First-principles data

Compound	Space group	Case	Theory	Mean nearest-neighbour distance [Å]	Extent of the slab's atomic coordinates along the surface normal [Å]	Closest atom–atom distance [Å]
orthorhombic F1 O7 Ta3	Cmmm	(010) slab, 16.0-Å-thick slab	DFT-HSE06	1.950	15.73	1.865